Computed values

## monoclinic NaSbP<sub>2</sub>S<sub>6</sub> [P2<sub>1</sub>/c], Sb-121 Moessbauer spectrometry
DFT-r2SCAN results
isomer shift against InSb (Sb): -7.36 mm/s
quadrupole coupling (Sb): 4.93 mm/s
field gradient Vzz (Sb): -11.3 ×10²¹ V/m²
field gradient's asymmetry (Sb): 0.08

## orthorhombic In<sub>3</sub>Sb [Pmmm], Sb-121 Moessbauer spectrometry
r2SCAN+rVV10 results
isomer shift against InSb (Sb): -2.88 mm/s
quadrupole coupling (Sb): -6.70 mm/s
field gradient Vzz (Sb): 15.3 ×10²¹ V/m²
field gradient's asymmetry (Sb): 0.19

## AcSbS3 [P21/m], 121Sb Mössbauer spectrum
r2SCAN+rVV10 results
isomer shift against InSb (Sb): -2.27 mm/s
quadrupole coupling (Sb): 12.00 mm/s
field gradient Vzz (Sb): -27.4 ×10²¹ V/m²
field gradient's asymmetry (Sb): 0.07

## YRhSbO [P4/nmm], 121Sb Mössbauer spectrum
DFT-r2SCAN results
isomer shift against InSb (Sb): 1.15 mm/s
quadrupole coupling (Sb): 4.12 mm/s
field gradient Vzz (Sb): -9.40 ×10²¹ V/m²
field gradient's asymmetry (Sb): 0.00

## Ba2PbSbAs [P21/m], 121Sb Mössbauer spectrum
r2SCAN+rVV10 results
isomer shift against InSb (Sb): -0.14 mm/s
quadrupole coupling (Sb): 14.33 mm/s
field gradient Vzz (Sb): -32.7 ×10²¹ V/m²
field gradient's asymmetry (Sb): 0.49

## ZnNi2SbO6 [R3], 121Sb Mössbauer spectrum
DFT-r2SCAN results
isomer shift against InSb (Sb): 7.10 mm/s
quadrupole coupling (Sb): -2.26 mm/s
field gradient Vzz (Sb): 5.16 ×10²¹ V/m²
field gradient's asymmetry (Sb): 0.38

## La6SbAs2P3 [C2/m], 121Sb Mössbauer spectrum
r2SCAN+rVV10 results
isomer shift against InSb (Sb): 0.91 mm/s
quadrupole coupling (Sb): -0.48 mm/s
field gradient Vzz (Sb): 1.08 ×10²¹ V/m²
field gradient's asymmetry (Sb): 0.45

## rhombohedral Pb<sub>4</sub>LaSb<sub>3</sub>O<sub>13</sub> [R3m], Sb-121 Moessbauer spectrometry
DFT-r2SCAN results
isomer shift against InSb (Sb): 8.26 mm/s
quadrupole coupling (Sb): 5.09 mm/s
field gradient Vzz (Sb): -11.6 ×10²¹ V/m²
field gradient's asymmetry (Sb): 0.14

## tetragonal Th<sub>5</sub>GeSb<sub>4</sub> [I4/m], Sb-121 Moessbauer spectrometry
r2SCAN+rVV10 results
isomer shift against InSb (Sb): 1.38 mm/s
quadrupole coupling (Sb): -1.18 mm/s
field gradient Vzz (Sb): 2.69 ×10²¹ V/m²
field gradient's asymmetry (Sb): 0.10

## tetragonal Pt<sub>7</sub>InSb<sub>2</sub> [I4/mmm], Sb-121 Moessbauer spectrometry
DFT-r2SCAN results
isomer shift against InSb (Sb): 2.51 mm/s
quadrupole coupling (Sb): 1.44 mm/s
field gradient Vzz (Sb): -3.29 ×10²¹ V/m²
field gradient's asymmetry (Sb): 0.00

## tetragonal CaPd<sub>7</sub>Sb<sub>2</sub> [I4/mmm], Sb-121 Moessbauer spectrometry
DFT-r2SCAN results
isomer shift against InSb (Sb): 1.47 mm/s
quadrupole coupling (Sb): 2.45 mm/s
field gradient Vzz (Sb): -5.60 ×10²¹ V/m²
field gradient's asymmetry (Sb): 0.00

## cubic Bi<sub>12</sub>SbO<sub>20</sub> [I23], Sb-121 Moessbauer spectrometry
DFT-r2SCAN results
isomer shift against InSb (Sb): 5.36 mm/s
quadrupole coupling (Sb): 0.00 mm/s